formula & symmetry & system & functional & result \\
\hline
Li2BaSiTe4 & I-42m & (100) surface, 7.5 Å film & HSEsol & ionization potential 6.1 eV \\
scheelite-type LiBiF$_{4}$ & - & - & HSE03 & calculated lowest direct band-gap energy E$_{dir}$ 6.301 eV \\